PBEsol predicts that AlPdAgZr in I-4m2 (same cell size and shape as ZrRhPdAl) has a mean density of states in a window of roughly ±0.2 eV centred on E_F of 0.464 states/eV per atom, an average electron speed at the Fermi level of 3.374 10⁵ m/s, an unscreened plasma energy averaged over polarisation directions of 3.233 eV, an in-plane Drude plasma frequency of 3.552 eV, a Drude plasma frequency for light polarized along c of 2.473 eV and a (ρλ)_avg over directions of 20.57 10⁻¹⁶ Ω m². r2SCAN gives ZnPd2Sc2 in Immm a mean density of states in a window of roughly ±0.2 eV centred on E_F of 0.626 states/eV per atom, an unscreened plasma energy averaged over polarisation directions of 4.303 eV and a (ρλ)_avg over directions of 12.95 10⁻¹⁶ Ω m². PBEsol+SOC gives In2Mg6Ca in P4/mmm a mean density of states in a window of roughly ±0.2 eV centred on E_F of 0.447 states/eV per atom. mBEEF gives SnTi3 in Pmmn a mean density of states in a window of roughly ±0.2 eV centred on E_F of 1.061 states/eV per atom. WC predicts that Hf4N in Pm-3m has a mean density of states in a window of roughly ±0.2 eV centred on E_F of 0.880 states/eV per atom. r2SCAN gives PtPd2Sc3 in P4/mmm a mean density of states in a window of roughly ±0.2 eV centred on E_F of 0.558 states/eV per atom, an unscreened plasma energy averaged over polarisation directions of 6.567 eV, an in-plane Drude plasma frequency of 6.583 eV, a Drude plasma frequency for light polarized along c of 6.537 eV, a (ρλ)_avg over directions of 8.289 10⁻¹⁶ Ω m² and a (ρλ)_ab of 8.186 10⁻¹⁶ Ω m². r2SCAN+rVV10 gives GaAu3Ba2 in Pmm2 a mean density of states in a window of roughly ±0.2 eV centred on E_F of 0.548 states/eV per atom. r2SCAN+SOC gives PtIrScMg in F-43m (remark: doubtful) a mean density of states in a window of roughly ±0.2 eV centred on E_F of 0.229 states/eV per atom. HISS gives AlRu2 in P-3m1 (same cell size and shape as Cu2Al) a mean density of states in a window of roughly ±0.2 eV centred on E_F of 0.090 states/eV per atom, a spin polarisation of the electronic states near the Fermi level of -15.28 % and a highest spin magnetic moment among all atomic sites of 1.645 Bohr magnetons. PBEsol+SOC predicts that Mn2SrSb2 in P-3m1 (remark: not the ground state) has a mean density of states in a window of roughly ±0.2 eV centred on E_F of 1.187 states/eV per atom, a highest spin magnetic moment among all atomic sites of 3.182 Bohr magnetons and a largest absolute orbital contribution to an atom's magnetic moment of 0.041 Bohr magnetons. PBEsol gives CdSb2 in I4122 a mean density of states in a window of roughly ±0.2 eV centred on E_F of 0.135 states/eV per atom. optB88-vdW predicts that Ca2IrNi in R3m has a mean density of states in a window of roughly ±0.2 eV centred on E_F of 1.078 states/eV per atom, an average electron speed at the Fermi level of 2.216 10⁵ m/s and a highest spin magnetic moment among all atomic sites of 0.000 Bohr magnetons. SCAN predicts that beta-AgMgSb (+2.25% isotropic strain within the (100) plane) has a mean density of states in a window of roughly ±0.2 eV centred on E_F of 0.126 states/eV per atom, an E_strain of 7.373 meV/atom and a half-trace of the in-plane stress tensor (compression negative) of 2.393 GPa. r2SCAN predicts that YCo2P2 in I4/mmm has a mean density of states in a window of roughly ±0.2 eV centred on E_F of 0.314 states/eV per atom, a spin polarisation of the electronic states near the Fermi level of 4.91 % and a highest spin magnetic moment among all atomic sites of 0.856 Bohr magnetons. LDA gives IrY2Si in Amm2 a mean density of states in a window of roughly ±0.2 eV centred on E_F of 0.712 states/eV per atom and an average electron speed at the Fermi level of 3.016 10⁵ m/s. LDA gives AlPt5Ge in P4/mmm a mean density of states in a window of roughly ±0.2 eV centred on E_F of 0.447 states/eV per atom. PBEsol predicts that MgZr3Pt2CuAl2 in Amm2 has a mean density of states in a window of roughly ±0.2 eV centred on E_F of 0.409 states/eV per atom, a G_Hill of 64.35 GPa, a Hill-averaged Young's modulus of 167.7 GPa, a ν_H of 0.303, a polycrystalline P-wave velocity of 5.167 km s⁻¹ and a shear sound speed (polycrystalline) of 2.747 km s⁻¹. r2SCAN+SOC gives Zr2Hf in P6/mmm a mean density of states in a window of roughly ±0.2 eV centred on E_F of 0.712 states/eV per atom and an average electron speed at the Fermi level of 3.666 10⁵ m/s. HSE06 gives AlNiSrGe2 in I4mm a mean density of states in a window of roughly ±0.2 eV centred on E_F of 0.270 states/eV per atom. vdW-DF-cx gives ZnTiHf in P4/nmm a mean density of states in a window of roughly ±0.2 eV centred on E_F of 1.274 states/eV per atom. HSEsol predicts that PdNb2 in P4/nmm has a mean density of states in a window of roughly ±0.2 eV centred on E_F of 0.634 states/eV per atom. rMS-RPBEl gives Mo2TiB4 in Immm a mean density of states in a window of roughly ±0.2 eV centred on E_F of 0.356 states/eV per atom. r2SCAN+SOC gives Ga3Cu2 in P-3m1 (same cell size and shape as Cu2Al3) a mean density of states in a window of roughly ±0.2 eV centred on E_F of 0.336 states/eV per atom. MVS predicts that Zr2C in P42/mnm has a mean density of states in a window of roughly ±0.2 eV centred on E_F of 0.608 states/eV per atom. MS2 predicts that B2NAs in Pmn21 (same cell size and shape as B2NP) has a mean density of states in a window of roughly ±0.2 eV centred on E_F of 0.027 states/eV per atom. r2SCAN gives ordered Nb0.5Ta0.5Mo2 in Cmm2 a mean density of states in a window of roughly ±0.2 eV centred on E_F of 0.521 states/eV per atom, an unscreened plasma energy averaged over polarisation directions of 7.099 eV and a (ρλ)_avg over directions of 8.196 10⁻¹⁶ Ω m². HSE06 gives CuRh2Mg3 in Cmmm a mean density of states in a window of roughly ±0.2 eV centred on E_F of 0.174 states/eV per atom, a G_Hill of 57.62 GPa, a Hill-averaged Young's modulus of 146.4 GPa, a ν_H of 0.270, a polycrystalline P-wave velocity of 5.358 km s⁻¹ and a shear sound speed (polycrystalline) of 3.007 km s⁻¹. PBEsol predicts that CaYIr4 in F-43m has a mean density of states in a window of roughly ±0.2 eV centred on E_F of 0.900 states/eV per atom, a G_Hill of 81.09 GPa, a Hill-averaged Young's modulus of 214.6 GPa, an elastic stiffness constant C11 of 286.2 GPa, an elastic stiffness constant C12 of 160.5 GPa and an elastic stiffness constant C44 of 96.17 GPa. rVV10 predicts that BiIn in P4/nmm has a mean density of states in a window of roughly ±0.2 eV centred on E_F of 0.276 states/eV per atom. vdW-DF3-opt1 gives BaMg4Ga2Sn in P4/mmm a mean density of states in a window of roughly ±0.2 eV centred on E_F of 0.345 states/eV per atom. LDA predicts that trigonal BaSi2 in P-3m1 (at 2 GPa) has a mean density of states in a window of roughly ±0.2 eV centred on E_F of 0.379 states/eV per atom. r2SCAN+SOC gives In2Hf4CO in P-3m1 (same cell size and shape as Ti4In2CO) a mean density of states in a window of roughly ±0.2 eV centred on E_F of 0.388 states/eV per atom.